compound & symmetry & method & result \\
\hline
MgZr$_2$C & R3m & r²SCAN & electrons per atom (filled shells, Zr 4d) 3.0; band centre from the Fermi level (filled shells, Zr 4d) -2.15 eV; electrons per atom (filled shells, C 2p) 3.3; band centre from the Fermi level (filled shells, C 2p) -3.29 eV \\
Sr4GaMoO8 & Cmmm & r2SCAN+U & electrons per atom (filled shells, Ga 4s) 0.5; band centre from the valence band top (filled shells, Ga 4s) -7.39 eV; electrons per atom (filled shells, Ga 4p) 0.7; band centre from the valence band top (filled shells, Ga 4p) -5.10 eV; electrons per atom (filled shells, Mo 4d) 3.5; band centre from the valence band top (filled shells, Mo 4d) -5.09 eV \\
La$_2$Mg$_4$PdAu & Amm2 & r²SCAN & electrons per atom (filled shells, Au 5d) 9.7; band centre from the Fermi level (filled shells, Au 5d) -5.29 eV \\
monoclinic BaCO$_3$ & - & r²SCAN & electrons per atom (filled shells, Ba 5p) 6.0; band centre from the valence band top (filled shells, Ba 5p) -10.66 eV; electrons per atom (filled shells, C 2p) 1.4; band centre from the valence band top (filled shells, C 2p) -5.72 eV; electrons per atom (filled shells, O 2p) 4.9; band centre from the valence band top (filled shells, O 2p) -2.96 eV \\
γ-P$_3$N$_5$ & - & r²SCAN & electrons per atom (filled shells, P 3p) 1.4; band centre from the valence band top (filled shells, P 3p) -7.22 eV; electrons per atom (filled shells, N 2p) 4.1; band centre from the valence band top (filled shells, N 2p) -4.38 eV \\
Ni3GaSn5 & C2/m & r²SCAN & electrons per atom (filled shells, Ni 3d) 8.9; band centre from the Fermi level (filled shells, Ni 3d) -2.56 eV; electrons per atom (filled shells, Ga 4s) 1.5; band centre from the Fermi level (filled shells, Ga 4s) -5.85 eV; electrons per atom (filled shells, Ga 4p) 2.0; band centre from the Fermi level (filled shells, Ga 4p) -3.33 eV \\
BaUZrS$_6$ & P$\bar{3}$1c & r2SCAN+rVV10 & electrons per atom (filled shells, S 3p) 4.6; band centre from the valence band top (filled shells, S 3p) -1.67 eV \\
Sr$_6$CaSn(BO$_3$)$_6$ & R$\bar{3}$ & r²SCAN & electrons per atom (filled shells, O 2p) 5.1; band centre from the valence band top (filled shells, O 2p) -2.30 eV \\